Computed values

Ru(0001), with a quarter layer of O in hcp hollows (2×2), surface Ru atom (bonded to 9 Ru, and to N of the adsorbate; 1.2 Å below the adsorbate-free surface's top heavy atom) beside intact adsorbed NH2, coverage 0.99 per nm² by r2SCAN ΔSCF on r2SCAN+rVV10 geometries → ruthenium 3d5/2 electron binding energy below the Fermi level after calibration against a single experimental peak 279.75 eV, XPS chemical shift of Ru 3d5/2 from the substrate component -0.25 eV, Ru 3d5/2 CLS in the initial-state approximation, relative to the substrate peak -0.20 eV, relaxation contribution to the Ru 3d5/2 chemical shift with respect to the substrate peak -0.05 eV
clean RuAl(110) surface, surface Ru atom (bonded to 6 Al and 4 Ru, and to 2 C and Co of the adsorbate; 0.3 Å above the adsorbate-free surface's top heavy atom; one of 2 alike) beside intact adsorbed CoCp2, coverage = 1.00/nm2 by PBEsol ΔSCF on r2SCAN+rVV10 geometries (remark: its lab check passed, but had no case like this; partly dissociated, with a bond stretched by over 18%; its calibration, in a metal, may not carry over; at best metastable, as a reacted form is lower) → ruthenium 3d5/2 electron binding energy below the Fermi level after calibration against a single experimental peak 279.12 eV
gaseous tricarbonyl(1,3-cyclohexadiene)ruthenium (Ru(chd)(CO)3), Ru atom (bonded to 7 C), isolated molecule by RPBE ΔSCF on r2SCAN+rVV10 geometries (remark: its lab check passed, but lacked some of these elements; its calibration, in a metal, may not carry over; less sure for a transition metal in a compound) → E_B(Ru 3d5/2) (E_vac = 0, calibrated to one experimental line) 287.22 eV